First-principles data

Formula, Case, Functional, Remark, Result
a-SiC:H with 42 at.% H (modeled as Si40C44H60), "one NO molecule, at one cell's bottleneck, in a ring of 9 Si and 9 C atoms, centred 1.74 Å from the nearest atom of the undisturbed glass, closest contact O to H 1.89 Å, at the transition state", r2SCAN+rVV10, "the glass is a bond-switching model; the search can miss sites where the gas takes an electron or reacts; for the intact gas, which may also react with the glass; the gas is partly an ion, which semilocal DFT favours; the barrier is only a lower bound for its path; a lower path may be missing", harmonic wavenumber of the guest with the glass held still (highest mode) 1650 cm-1; harmonic wavenumber of the guest with the glass held still (2nd highest mode) 440 cm-1; harmonic wavenumber of the guest with the glass held still (3rd highest mode) 310 cm-1; harmonic wavenumber of the guest with the glass held still (4th highest mode) 230 cm-1; harmonic wavenumber of the guest with the glass held still (5th highest mode) 170 cm-1
hydroxylated m-ZrO2(-111) surface (4.5 bridging OH/nm²), "tetrakis(dimethylamido)zirconium adsorbed on a full inhibitor layer of acetic acid (bound by AcOH + OH* → C2H3O2* + H2O; 4.5 per nm²), less one molecule per cell,, 1.33 nm² cell", optB88-vdW//r2SCAN+rVV10, not checked against measurements, molecular adsorption energy (negative if bound) -1.29 eV